Calculations on the reaction O-SiMe2Cl* + O3 → O-SiMeCl(OOOMe)* (oxidant's insertion; following O-H* + SiMe2Cl2 → O-SiMe2Cl* + HCl; the grafted Si is bonded to one O of the surface) on hydroxylated (101) surface of α-cristobalite SiO2, 4.9 OH nm⁻², all single silanols (in-plane supercell area 1.63 nm²) with r²SCAN+rVV10 yield a TS distance between the Si and O atoms that become bonded of 1.86 Å, a TS distance between the C and O atoms that become bonded of 2.99 Å, a TS bond length of the Si–C bond that is cleaved of 2.08 Å and a lower bound on the imaginary mode frequency at the first-order saddle point of 219 cm^-1.
Calculations on a C atom (bonded to H and 3 F) of intact adsorbed CHF3 on surface-fluorinated monoclinic HfO2(001) bearing 7.6 bridging fluorine atoms per square nanometer (surface coverage 0.95 nm⁻²) with r²SCAN+rVV10 (remark: one of several forms of this termination; the surface is metastable, as it has a lower form) yield a C–H bond length of 1.09 Å, a minimum C–F bond length of 1.32 Å, a C-F bond length (max) of 1.41 Å and a height above the topmost non-hydrogen atom of the adsorbate-free surface of 1.9 Å.